Computed values

Formula	Case	Functional	Remark	Result
V_O in a-In-Ga-Zn-O (In:Ga:Zn = 3:1:1)	mean over samples	r2SCAN + transition-state theory	a learned potential made the glass; not checked against measurements	log₁₀ D_eff (cm² s⁻¹) at 100 °C, accounting for trapping in charge state 0, with the Fermi level at the conduction-band minimum -19.0; log₁₀ D_eff (cm² s⁻¹) at 200 °C, accounting for trapping in charge state 0, with the Fermi level at the conduction-band minimum -15.4
interstitial H in amorphous In-W oxide (In:W = 5:1)	165-atom sample no. 1	HSE06 (relaxed in HSE06) + transition-state theory with r2SCAN prefactors	a learned potential made the glass; the activation energy is too high, to judge by measurements on In-Ga-Zn oxides	log₁₀ D_eff (cm² s⁻¹) at 100 °C, accounting for trapping in charge state -1, with the Fermi level at the conduction-band minimum -19.0; log₁₀ D_eff (cm² s⁻¹) at 200 °C, accounting for trapping in charge state -1, with the Fermi level at the conduction-band minimum -15.3; log₁₀ D_eff (cm² s⁻¹) at 300 °C, accounting for trapping in charge state -1, with the Fermi level at the conduction-band minimum -12.8; log₁₀ D_eff (cm² s⁻¹) at 400 °C, accounting for trapping in charge state -1, with the Fermi level at the conduction-band minimum -11.1
interstitial H in amorphous In-Sn-Zn oxide (In:Sn:Zn = 1:1:1)	150-atom sample no. 5	r2SCAN + transition-state theory	a learned potential made the glass; the activation energy is too high, to judge by measurements on In-Ga-Zn oxides	log D (base 10, D in cm²/s) for the +1 charge state at 100 °C -18.7; log D (base 10, D in cm²/s) for the +1 charge state at 200 °C -15.0; log D (base 10, D in cm²/s) for the +1 charge state at 300 °C -12.6; log D (base 10, D in cm²/s) for the +1 charge state at 400 °C -11.0
interstitial H in amorphous InGaZnO4	168-atom sample no. 1	HSE06 (relaxed in HSE06) + transition-state theory with r2SCAN prefactors	a learned potential made the glass; the activation energy is too high, to judge by measurements	log D (base 10, D in cm²/s) for the +1 charge state at 100 °C -17.6; log D (base 10, D in cm²/s) for the +1 charge state at 200 °C -14.0; log D (base 10, D in cm²/s) for the +1 charge state at 300 °C -11.6
interstitial H in amorphous In-Ga-Mg-O with an In:Ga:Mg atomic ratio of 1:1:1	154-atom sample no. 1	DD-PBE0 + transition-state theory with r2SCAN prefactors	a learned potential made the glass; the activation energy is too high, to judge by measurements on In-Ga-Zn oxides; corrected for the glass's own relaxation	log₁₀ D_eff (cm² s⁻¹) at 100 °C, accounting for trapping in charge state -1, with the Fermi level at the conduction-band minimum -29.5; log₁₀ D_eff (cm² s⁻¹) at 200 °C, accounting for trapping in charge state -1, with the Fermi level at the conduction-band minimum -22.9; log₁₀ D_eff (cm² s⁻¹) at 300 °C, accounting for trapping in charge state -1, with the Fermi level at the conduction-band minimum -18.7; log₁₀ D_eff (cm² s⁻¹) at 400 °C, accounting for trapping in charge state -1, with the Fermi level at the conduction-band minimum -15.7
an O vacancy in amorphous In-Zn oxide (In:Zn = 1:1)	162-atom sample no. 3	HSE06 (relaxed in HSE06) + transition-state theory with r2SCAN prefactors	a learned potential made the glass; not checked against measurements; corrected for the glass's own relaxation	log D (base 10, D in cm²/s) for the +2 charge state at 100 °C -16.6; log D (base 10, D in cm²/s) for the +2 charge state at 200 °C -13.6; log D (base 10, D in cm²/s) for the +2 charge state at 300 °C -11.7
interstitial H in amorphous In-Al-Zn oxide (In:Al:Zn = 3:1:2)	154-atom sample no. 2	DD-PBE0 + transition-state theory with r2SCAN prefactors	a learned potential made the glass; the activation energy is too high, to judge by measurements on In-Ga-Zn oxides	log D (base 10, D in cm²/s) for the +1 charge state at 100 °C -19.2; log D (base 10, D in cm²/s) for the +1 charge state at 200 °C -15.3; log D (base 10, D in cm²/s) for the +1 charge state at 300 °C -12.8; log D (base 10, D in cm²/s) for the +1 charge state at 400 °C -11.1
V_O in a-In-Ga-Zn-O (In:Ga:Zn = 1:1:2)	162-atom sample no. 4	HISS + transition-state theory with r2SCAN prefactors	a learned potential made the glass; not checked against measurements; corrected for the glass's own relaxation	log D (base 10, D in cm²/s) for the +2 charge state at 100 °C -18.0; log D (base 10, D in cm²/s) for the +2 charge state at 200 °C -14.6; log D (base 10, D in cm²/s) for the +2 charge state at 300 °C -12.5; log D (base 10, D in cm²/s) for the +2 charge state at 400 °C -11.0